Simulation summary

an O vacancy near the interface of amorphous Al2O3 on β-Ga2O3(-201), 3.4 Å into the amorphous Al2O3 from interface 1, at a site bonded to 3 Al; HSE06 (remark: one site in one model; a metastable level; this method missed its lab check); ε(+1/0) above the β-Ga₂O₃ valence band maximum 3.63 eV; transition level below conduction band of β-Ga2O3 (+1/0) 0.57 eV; thermodynamic charge-state transition energy (+1/0) measured from the valence band top of amorphous Al₂O₃ 2.95 eV; energy from the +1/0 transition level up to the amorphous Al₂O₃ CBM 2.49 eV